DFT results

crystal; case; functional; remark; lowest Hirshfeld ligand spin population ρs(CO); highest Hirshfeld spin density on any one CO ligand
gaseous MoBr(CO)3; name: bromotricarbonylmolybdenum; ωB97X-D3(BJ); -; 0.01; 0.13
gaseous RuF(CO)2; name: dicarbonylfluororuthenium; ωB97X-D3(BJ); -; -0.01; 0.01
gaseous FeF2(CO)4⁺; sextet, cation of: tetracarbonyldifluoroiron; ωB97X-D3(BJ); a ground state's spin is unsure; 0.05; 0.07
gaseous FeCl2(CO)3⁻; doublet, anion of: tricarbonyldichloroiron; ωB97X-D3(BJ); -; -0.07; -0.02